Calculations on orthorhombic Ba₄Hf₃O₁₂Ti (Amm2) with r2SCAN shifted to the HSE06 gap yield a direct absorption edge (α = 1 μm⁻¹) of 4.99 eV, a computed absorption onset energy minus bandgap of 0.48 eV, a direct absorption edge (α = 10 μm⁻¹) of 5.40 eV, an α at 589 nm (direct transitions only) of 0.00 per μm and a theoretical maximum power conversion efficiency of a 0.5 μm thick solar cell from direct absorption of 0.0 %.
Calculations on orthorhombic Co₃Hf₂Zr (Cmmm) with DFT (r2SCAN) yield a cell volume per atom of 16.1 Å³ per atom.
With hybrid DFT (HSE06), we obtain for TlSr2NbO6 (P21/c) a computed smallest direct band-gap energy Eg,dir of 3.88 eV, a computed band gap with SOC of 3.50 eV and a computed minimum direct band gap with spin-orbit coupling of 3.88 eV.
Calculations on tetragonal FeGa₁₀La₂ (I4/mmm) with DFT (r2SCAN) (remark: metallic, and in good metals electrons carry most of the heat) yield a bulk-to-shear modulus ratio of 2.27, a longitudinal elastic wave velocity (vl) of 4.26 km s⁻¹, a transverse sound velocity of 2.24 km s⁻¹, a mean acoustic wave velocity of 2.51 km s⁻¹, a ΘD of 278 K and an amorphous limit of the lattice thermal conductivity of 0.68 W m⁻¹ K⁻¹.
With r2SCAN+rVV10, we obtain for rhombohedral AgCrTe₂ (R3m) a hydrostatic pressure coefficient of the energy gap of -30.7 meV/GPa, a computed band-gap deformation potential dE_g/d ln V of 1.78 eV, a computed direct-gap volume deformation potential aV of -2.54 eV, a normalized volume derivative of the magnetic moment, (V/M)(dM/dV) of 0.72 and an inverse volume compressibility of 57.9 GPa.
With r2SCAN+rVV10, we obtain for recoil-free γ-ray resonance absorption by antimony-121 in tetragonal Au₂BaSb₂ (P4/nmm) a mean IS (vs. InSb) of -0.73 mm/s.
Calculations on orthorhombic BaFN₂ (Pmmn) with DFT (r2SCAN) yield a percentage of solar radiation absorbed by an opaque slab of 70 %, a luminous transmittance of a 10 nm thick film of 100 %, a hyperbolic bandwidth of 0.12 eV and an average interband ε₂ between 800 and 2500 nm of 7.9.
Calculations on tetragonal Hg₄SSeTe₂ (I4̄2m) with r2SCAN+rVV10 yield an absorption cross section per particle volume (C_abs/V) for a small sphere immersed in water, 400 to 700 nm of 11 μm²/μm³ and an absorption cross section per particle volume (C_abs/V) for a small sphere immersed in water, 700 to 1350 nm of 3.0 μm²/μm³.
With r2SCAN+rVV10, we obtain for orthorhombic CdGdRbS₃ (Cmcm) a m*_DOS (electrons) of 19 m_e, a conduction-band effective DOS at 300 K of 2.1e+21 per cm³, an energy separation to the next conduction band of the same spin of 0.00 eV, an effective mass of holes of 1.7 m_e, an effective hole mass for density of states calculations of 3.0 m_e and an effective DOS Nv (T = 300 K) of 1.3e+20 per cm³.
Calculations on Chevrel phase CdMo₆Se₈ with DFT (r2SCAN) yield an average Cd Bader charge of 0.91 e, an average Mo Bader charge of 0.85 e and an average Se Bader charge of -0.75 e.
With DFT (r2SCAN), we obtain for monoclinic Co₃N₃Ti₄Zr₂ (C2/c) a NN Ti–N separation of 2.05 Å, a NN Zr–N separation of 2.32 Å and a NN Ti–Co separation of 2.54 Å.
Calculations on orthorhombic PScZr₂ (Cmcm) with DFT (r2SCAN) yield an absorption cross section per particle volume (C_abs/V) for a small sphere immersed in water, 400 to 700 nm of 15 μm²/μm³ and an absorption cross section per particle volume (C_abs/V) for a small sphere immersed in water, 700 to 1350 nm of 4.1 μm²/μm³.